Computed values

Crystal  System  Theory  Remark  θ_vdW  Largest opening diameter [Å]  ⟨z_top⟩ of the adsorbed molecules relative to the surface [Å]
bare W(110) surface  inhibitor layer of 2,2,6,6-tetramethyl-3,5-heptanedione (enol) (bound by Hthd → C11H19O2* + ½ H2), surface cell area 1.48 nm², 0.7 molecules nm⁻²  r2SCAN+rVV10  this form may be reached only by further steps  0.37  7.0  5.3
amorphous WO3 slab with a surface OH density of 4.1 per nm², modeling the native oxide on tungsten  inhibitor layer of 3-hexyne (bound by hexyne + H* → C6H11*), surface cell area 1.46 nm², 0.7 molecules nm⁻²  r2SCAN+rVV10  one patch of a glass that a learned potential made  0.25  8.5  3.1
bare Mo(110) surface  inhibitor layer of CF3C2H4SH (bound by CF3C2H4SH → C3H4SF3* + ½ H2), surface cell area 1.54 nm², 0.7 molecules nm⁻²  r2SCAN+rVV10  its electronic state is in doubt  0.18  9.1  5.1
amorphous HfO2 film surface with an areal OH density of 6.7/nm²  inhibitor layer of (diethylamino)trimethylsilane (bound by SiMe3(NEt2) + H* → SiC3H9* + C4H11N), surface cell area 1.19 nm², 0.8 molecules nm⁻²  r2SCAN+rVV10  one patch of a glass that a learned potential made  0.25  8.9  3.9
bare TiN(100) surface  inhibitor layer of butanethiol (bound by BuSH → C4H9S* + ½ H2), surface cell area 1.78 nm², 0.6 molecules nm⁻²  r2SCAN+rVV10  -  0.18  11.0  4.5
bare Ru(0001) surface  full inhibitor layer of chlorotrimethylsilane (bound by SiMe3Cl → SiC3H8Cl* + ½ H2), surface cell area 1.57 nm², 1.9 molecules nm⁻²  r2SCAN+rVV10  a denser layer of further products may form; a molecule has in effect broken; another form might fill its gaps  0.67  5.1  4.8
bare Cu(110) surface  inhibitor layer of (dimethylamino)trimethylsilane (bound by SiMe3(NMe2) → SiC5H14N* + ½ H2), surface cell area 1.08 nm², 0.9 molecules nm⁻²  r2SCAN+rVV10  -  0.40  6.4  5.2
bare Pt(111) surface  inhibitor layer of pyridine (bound by pyridine → C5H4N* + ½ H2), surface cell area 1.67 nm², 0.6 molecules nm⁻²  r2SCAN+rVV10  -  0.13  10.7  5.3
amorphous Al2O3 film surface with an areal OH density of 7.2/nm²  inhibitor layer of acetylacetone (enol) (bound by Hacac + OH* → C5H7O2* + H2O), surface cell area 1.11 nm², 0.9 molecules nm⁻²  r2SCAN+rVV10  one patch of a glass that a learned potential made; the slab has a lower form  0.31  6.8  3.4
amorphous Si3N4 with 4.3 NH2 and 4.3 NH per nm²  inhibitor layer of dichlorodimethylsilane (bound by SiMe2Cl2 + H* → SiC2H6Cl* + HCl), 1.16 nm² cell, 0.9 molecules per nm²  r2SCAN+rVV10  one patch of a glass that a learned potential made; the slab has a lower form  0.28  8.1  3.4
methylated amorphous SiO2 (a model of SiOCH), with 2.8 Si-CH3 and 1.4 OH per nm²  full inhibitor layer of (diethylamino)trimethylsilane (bound by SiMe3(NEt2) + H* → SiC3H9* + C4H11N), 1.45 nm² cell, 0.7 molecules per nm²  r2SCAN+rVV10  another form might fill its gaps; one patch of a glass that a learned potential made; the slab may have a lower form  0.22  10.1  3.5
bare CoSi2(111), ending in a Si-Co-Si trilayer  inhibitor layer of (dimethylamino)trimethylsilane (bound by SiMe3(NMe2) → SiC5H14N* + H*), 1.10 nm² cell, 0.9 molecules per nm²  r2SCAN+rVV10  -  0.37  5.4  6.4
amorphous TiO2 film surface with an areal OH density of 4.1/nm²  inhibitor layer of acetylacetone (enol) (bound by Hacac + OH* → C5H7O2* + H2O), surface cell area 1.46 nm², 0.7 molecules nm⁻²  r2SCAN+rVV10  one patch of a glass that a learned potential made; sensitive to the site  0.23  8.4  2.9